Computed values

MnTeO3 (space group Pnma); r²SCAN+U (remark: without LO-TO splitting); highest phonon wavenumber at q = 0 (without LO–TO splitting): 706 cm^-1
Ca2FeN2 (space group #12); r²SCAN (remark: without LO-TO splitting); highest phonon wavenumber at q = 0 (without LO–TO splitting): 649 cm^-1